DFT results

Task: estimate the optB88-vdW result for SnS2 (space group Pa-3).
Answer: E_form -0.28 eV per atom
Measurements on SnS2 (hexagonal, P-3m1) find a formation enthalpy of -153.6 kJ/mol (298.15 K).

Q: What does PW91 give for anatase HfO2 (space group I41/amd) (remark: doubtful: it includes the strain energy of another functional's geometry)?
A: The E_form is -3.67 eV per atom.
In the lab, HfO2 (phase not stated) shows a formation enthalpy of -271.5 kcal/mol, or -3.924 eV/atom (298 K).

Q: What does PBE+D3(BJ) give for an ultrathin sheet of monoclinic AlCuI4 (space group C2/m, #12) (1 layer)?
A: The E_form is -0.60 eV per atom.

Task: estimate the MACE-MPA-0 (machine-learned potential) result for NiAgCu2 (space group P-3m1).
Answer: E_form 0.14 eV per atom